Calculated properties

RPBE at r2SCAN's lattice gives C on O's site next to N on O's site in monoclinic ZrO2 (P21/c) (charge +3, at a 3-fold site of O, C1 symmetry) a C–N bond length at the defect of 1.189 Å.
r2SCAN gives a complex of an yttrium dopant on an aluminum site and a carbon dopant on a nitrogen site in wurtzite aluminum nitride (P6₃mc, #186) (charge state +3, C1 symmetry) (remark: the structure may be metastable in r2SCAN) a C–N bond length at the defect of 1.397 Å and a total spin magnetic moment of 0 μ_B.